| Formula | Case | Theory | Remark | Energy of the transition state less that on the clean surface, both relative to the gas [eV] |
|---|---|---|---|---|
| reaction Ru(MeCp)2* → Ru(cyclo[C(CH2)CHCHCHCH])(MeCp)* + H* on Ru(0001) precovered with 1.3 (MeCp) per nm² | supercell area of 1.59 nm² | RPBE//rev-vdW-DF2 | - | 0.54 |
| HCOOH* → COOH* + H* on Cp-precovered Mo(321) (2.4 Cp/nm²) | supercell area of 1.67 nm² | rev-vdW-DF2 | this method missed its lab check on clean surfaces' barriers; the layer has a lower arrangement that the search missed; the barrier may be far too high, as the path may not begin at the reactant's lowest pose; the clean surface's cell may differ in width | 0.46 |